DFT results

a mean-field microkinetic model on rev-vdW-DF2 (worse than guessing on published processes) run on thermal atomic layer deposition of iridium on Ir(111) with Ir(EtCp)(CO)₂ as the precursor and H2O2 as the co-reactant, doses: 10 Pa for 2 s then 100 Pa for 10 s, with 5 s purges (remark: this model missed its lab check; the precursor already loosens a ligand as it lands; the model has no sink for the precursor's carbon, so any that stays limits growth; self-limited growth, with solid C favoured) finished: net Ir growth per cycle (200 °C) = 0.61 atoms/nm², net Ir growth per cycle (300 °C) = 6.2 atoms/nm²